Compound & Space group & Method & Theoretical band gap [eV] \\
\hline
ordered CaS$_{0.8}$Se$_{0.2}$ & No. 139 & HSE06 & 3.28 \\